[r2SCAN] IrBO3 (space group R-3c): volumetric mass density = 9.05 g/cm³, formation energy ΔEcp relative to the most competing phases = 102 meV/atom, crystal binding energy relative to isolated atoms = 5.96 eV/atom
[rev-vdW-DF2] BiSbC3H6Te2Cl2 (space group Pm): cell volume per atom = 18 A^3/atom